Simulation summary

1. alpha-gallium mononitride, vacancy on the N sublattice complexed with O on the N site, spin-1/2 center with charge +1, near-Cs symmetry: PBEsol on HSE06 geometries sum of Ga atomic spin populations 0.61 electrons, sum of N atomic spin populations 0.32 electrons, sum of O atomic spin populations 0.07 electrons